Simulation summary

| Compound | Symmetry | Case | Functional | Remark | Result |
|---|---|---|---|---|---|
| monoclinic HfO2 | - | Ti_Hf-Lu_Hf complex, charge +2, spin 3/2, about C1 symmetry, nucleus: O with 1 Ti at 2.12 Å and 2 Hf at 2.24 to 2.29 Å, with the most spin | HSE06 | - | isotropic ¹⁷O hyperfine coupling a -16.1 MHz; axial ¹⁷O hyperfine coupling b (A∥ = a + 2b) -41.5 MHz; quadrupole coupling eQVzz/h of ¹⁷O -13.9 MHz; field-gradient asymmetry η 0.26; net spin on the atom (in its Voronoi cell) 0.842 electrons; net s spin on the atom (in its PAW sphere) 0.012 electrons |
| monoclinic ZrO2 | - | Nb_Zr-F_O complex, charge 0, spin 1, on the O site with 3 Zr at a mean 2.09 Å, about C1 symmetry, nucleus: O with 2 Zr at 2.04 to 2.07 Å and 1 Nb at 2.13 Å, 2.13 Å from the atom with the most spin | PBEsol on HSE06 geometries | - | isotropic ¹⁷O hyperfine coupling a 1.48 MHz; axial ¹⁷O hyperfine coupling b (A∥ = a + 2b) -0.87 MHz; quadrupole coupling eQVzz/h of ¹⁷O 0.61 MHz; net spin on the atom (in its Voronoi cell) 0.034 electrons |
| ZrHfO4 | Pc | Ti_Hf-Mg_Hf complex, polar orthorhombic phase, Hf and Zr in alternate (001) planes, charge -1, spin 1/2, about C1 symmetry, nucleus: O with 1 Ti at 1.78 Å, 1 Zr at 2.22 Å and 1 Mg at 2.34 Å, 2.71 Å from the atom with the most spin | DD-PBE0 on HSE06 geometries | this charge is never the stable one | isotropic ¹⁷O hyperfine coupling a -5.05 MHz; axial ¹⁷O hyperfine coupling b (A∥ = a + 2b) -4.83 MHz; quadrupole coupling eQVzz/h of ¹⁷O -0.84 MHz; net spin on the atom (in its Voronoi cell) 0.026 electrons |
| monoclinic Ga2O3 | - | Ti_Ga-Li_Ga complex, charge +1, spin 1, on the Ga site with 4 O at a mean 1.84 Å and the Ga site with 6 O at a mean 2.00 Å, about C1 symmetry, nucleus: O with 2 Ga at 1.89 to 2.01 Å and 1 Li at 1.95 Å, 3.06 Å from the atom with the most spin | r2SCAN on HSE06 geometries | in a test radical the isotropic part was over 25% off the all-electron value | isotropic ¹⁷O hyperfine coupling a -51.3 MHz; axial ¹⁷O hyperfine coupling b (A∥ = a + 2b) -56.4 MHz |
| rutile TiO2 | P42/mnm | Pt_Ti, charge +1, spin 1/2, about C1 symmetry, nucleus: O with 1 Pt at 1.97 Å and 2 Ti at 1.97 to 1.99 Å, 3.87 Å from the atom with the most spin | r2SCAN on HSE06 geometries | in a test radical the isotropic part was over 25% off the all-electron value | isotropic ¹⁷O hyperfine coupling a -11.6 MHz; axial ¹⁷O hyperfine coupling b (A∥ = a + 2b) -17.7 MHz |
| tetragonal GeO2 | - | Pd_Ge, charge -1, spin 1/2, about C2h symmetry, nucleus: O with 3 Ge at 1.84 to 1.90 Å, 4.4 Å from the atom with the most spin, mean of 2 alike | DD-PBE0 on HSE06 geometries | - | isotropic ¹⁷O hyperfine coupling a -19.1 MHz; axial ¹⁷O hyperfine coupling b (A∥ = a + 2b) -1.88 MHz; quadrupole coupling eQVzz/h of ¹⁷O 7.56 MHz; net spin on the atom (in its Voronoi cell) 0.011 electrons |
| MgO | Fm-3m | N on O's site next to a vacancy of Mg, charge -1, spin 1, about C2v symmetry, nucleus: O with 6 Mg at 2.10 to 2.11 Å, 5.93 Å from the atom with the most spin, mean of 2 alike | r2SCAN on HSE06 geometries | in a test radical the isotropic part was over 25% off the all-electron value | isotropic ¹⁷O hyperfine coupling a -0.34 MHz; axial ¹⁷O hyperfine coupling b (A∥ = a + 2b) -0.28 MHz |
| quartz (SiO2) | P3221 | O_i-S_O complex, charge +1, spin 1/2, about C1 symmetry, nucleus: O with 2 Si at 1.61 to 1.62 Å, 3.2 Å from the atom with the most spin | PBEsol on HSE06 geometries | - | isotropic ¹⁷O hyperfine coupling a -7.15 MHz; axial ¹⁷O hyperfine coupling b (A∥ = a + 2b) -2.48 MHz; quadrupole coupling eQVzz/h of ¹⁷O -5.05 MHz; net spin on the atom (in its Voronoi cell) 0.019 electrons |
| cubic Y2O3 | - | O_i-Al_Y complex, charge +1, spin 1/2, on the Y site with 6 O at a mean 2.28 Å, about C1 symmetry, nucleus: O with 1 O at 1.44 Å and 3 Y at 2.24 to 2.37 Å, 3.42 Å from the atom with the most spin | DD-PBE0 on HSE06 geometries | this charge is never the stable one | isotropic ¹⁷O hyperfine coupling a -2.28 MHz; axial ¹⁷O hyperfine coupling b (A∥ = a + 2b) -6.43 MHz; quadrupole coupling eQVzz/h of ¹⁷O -18.1 MHz; net spin on the atom (in its Voronoi cell) 0.026 electrons |
| α-Al2O3 | R-3c | Mn_Al, charge 0, spin 2, about C1 symmetry, nucleus: O with 3 Al at 1.83 to 1.96 Å and 1 Mn at 2.08 Å, 2.08 Å from the atom with the most spin | PBEsol on HSE06 geometries | - | isotropic ¹⁷O hyperfine coupling a -11.0 MHz; axial ¹⁷O hyperfine coupling b (A∥ = a + 2b) -2.04 MHz; quadrupole coupling eQVzz/h of ¹⁷O 2.12 MHz; net spin on the atom (in its Voronoi cell) 0.065 electrons |
| hexagonal La2O3 | P-3m1 | Zr on La's site next to a vacancy of O, charge -2, spin 3/2, on the O site with 4 La at a mean 2.39 Å, about C3v symmetry, nucleus: O with 4 La at 2.34 to 2.49 Å, 5.9 Å from the atom with the most spin | HSE06 | - | isotropic ¹⁷O hyperfine coupling a -2.23 MHz; axial ¹⁷O hyperfine coupling b (A∥ = a + 2b) -0.23 MHz; quadrupole coupling eQVzz/h of ¹⁷O -0.67 MHz; field-gradient asymmetry η 0.00; net spin on the atom (in its Voronoi cell) 0.006 electrons; net s spin on the atom (in its PAW sphere) 0.001 electrons |
| HfSiO4 | I41/amd | Si on Hf's site next to a vacancy of O, charge -1, spin 1/2, about C1 symmetry, nucleus: O with 1 Si at 1.61 Å and 1 Hf at 2.02 Å, 2.54 Å from the atom with the most spin | DD-PBE0 on HSE06 geometries | - | isotropic ¹⁷O hyperfine coupling a -22.4 MHz; axial ¹⁷O hyperfine coupling b (A∥ = a + 2b) -5.40 MHz; quadrupole coupling eQVzz/h of ¹⁷O -3.35 MHz; net spin on the atom (in its Voronoi cell) 0.040 electrons |